Compound & Space group & System & Theory & Minimum Si–Si nearest-neighbor distance [Å] & Shortest Si–Co distance [Å] & Minimum Co–Co nearest-neighbor distance [Å] \\
\hline
Co2Si & Pnma & randomly placed Si atoms on Co sites, 3.1 per 100 lattice sites, or 5% of the Co sites, begun with parallel moments & DFT (PBEsol) & 2.33 & 2.15 & 2.39 \\